DFT results

When MgCd₇S₆Se₂ [P3m1] is calculated with r2SCAN, the formation enthalpy is -0.88 eV/atom.
When Zr₂TiSe₆ [P-3m1] is calculated with r2SCAN (remark: doubtful: it includes the strain energy of another functional's geometry), the formation enthalpy is -1.46 eV/atom.
When zincblende MoN is calculated with PET-OMAD-S (machine-learned potential) (remark: doubtful: it includes the strain energy of another functional's geometry), the formation enthalpy is -0.22 eV/atom. Measurements on MoN (phase not stated) find a formation enthalpy of -0.363 eV/atom.
When PbHgSSe [R3m] is calculated with PBE, the formation enthalpy is -0.25 eV/atom.
We ran PBE+rVV10L on ReSSe [P-3m1] and found that its formation enthalpy is -0.23 eV/atom.
We ran r2SCAN+D3(BJ) on Sr₆GaN₅ [P6₃/mcm] and found that its formation enthalpy is -0.83 eV/atom.
We ran LDA on Mn2P2O7 [C2/m] (started as C2) (remark: not the ground state) and found that its formation enthalpy is -2.19 eV/atom.
When GaAl2B3N6 [Amm2] is calculated with PET-OMAD-S+D3(BJ) (machine-learned potential), the formation enthalpy is -0.33 eV/atom.
We ran PBEsol on Co₂PtNi₂ [R3m] and found that its formation enthalpy is 0.05 eV/atom.
When InGa3P4 [P3m1] is calculated with MACE-MPA-0 (machine-learned potential), the formation enthalpy is -0.35 eV/atom.
When SbGa₂N₂As [I-4m2] is calculated with PBE+D3(BJ), the formation enthalpy is 0.26 eV/atom.
We ran PBE on Si₃Ge₅ [Pm] and found that its formation enthalpy is 0.03 eV/atom.
We ran PBEsol on Al₃GaPAs₃ [Pmm2] and found that its formation enthalpy is -0.43 eV/atom.
When NiTe [P6₃/mmc] is calculated with revTPSS (remark: doubtful: it includes the strain energy of another functional's geometry), the formation enthalpy is -0.12 eV/atom. In the lab, NiTe (NiAs type, P63/mmc) shows a formation enthalpy of -37.6 kJ/mol (298 K).
When KScTi2O6 [P4/mmm] is calculated with PBEsol (remark: doubtful: it includes the strain energy of another functional's geometry), the formation enthalpy is -2.90 eV/atom.
We ran r2SCAN on HfTi₂VO₈ [Imm2] and found that its formation enthalpy is -3.28 eV/atom.
When LuPb₂NbO₆ [P4/mmm] is calculated with r2SCAN, the formation enthalpy is -2.42 eV/atom.
When a sheet of HfSnS4 is calculated with LDA (remark: doubtful: it includes the strain energy of another functional's geometry), the formation enthalpy is -0.99 eV/atom.
When Ta2O5 [Cmmm] is calculated with PW91 (remark: doubtful: it includes the strain energy of another functional's geometry), the formation enthalpy is -2.88 eV/atom. As measured, Ta2O5 (phase not stated) has a formation enthalpy of -489 kcal/mol (298 K).
When GdRu₂SiC [Cmcm] is calculated with PBE+U, the formation enthalpy is -0.58 eV/atom.
When Nb2Se5 [C2/m] is calculated with PBEsol, the formation enthalpy is -0.38 eV/atom.
We ran rev-vdW-DF2 on Ga₂Se₂Te [R3m] and found that its formation enthalpy is -0.33 eV/atom.
We ran PBEsol on Si4Ge3C [P-43m] and found that its formation enthalpy is 0.25 eV/atom.
We ran MACE-MPA-0+D3(BJ) (machine-learned potential) on AlTaO₄ [I4₁md] and found that its formation enthalpy is -3.12 eV/atom.
When WP [I41md] is calculated with PET-MAD-S 1.6 (machine-learned potential), the formation enthalpy is -0.39 eV/atom.
We ran rVV10 on FeSb2 [Pnnm] (started as Pnnm) and found that its formation enthalpy is 0.06 eV/atom. In experiments on it, the formation enthalpy is -15.1 kJ/mol, or -0.0522 eV/atom (298 K).
When Hg₂ZnS₂Se [I-4m2] is calculated with PET-OMAD-S (machine-learned potential), the formation enthalpy is -0.38 eV/atom.
We ran r2SCAN on Ga₂NP [P-6m2] (remark: doubtful: it includes the strain energy of another functional's geometry) and found that its formation enthalpy is 0.29 eV/atom.
We ran PBEsol on FeCoNi [I4mm] and found that its formation enthalpy is 0.07 eV/atom.
When CuNi3Ag2Sn2 [Pmm2] is calculated with PBE, the formation enthalpy is -0.02 eV/atom.
We ran SevenNet-l3i5 (machine-learned potential) on In2GaAlN4 [P3m1] and found that its formation enthalpy is -0.36 eV/atom.
We ran rev-vdW-DF2 on alpha-ScHO₂ and found that its formation enthalpy is -2.78 eV/atom. When ScHO2 (orthorhombic) is measured, the formation enthalpy is -1093.3 kJ/mol (298 K).